First-principles data

| Compound | Symmetry | Case | Functional | Result |
|---|---|---|---|---|
| PbCs2Se2O8 | R-3m | - | rVV10 | hole mass (harmonic mean over directions) 2.777 m_e |
| AlGa2CuLa | I-4m2 | same cell size and shape as LaAgGa2Al | DFT-PBEsol | phonon-limited resistivity at 300 K 25 μΩ cm |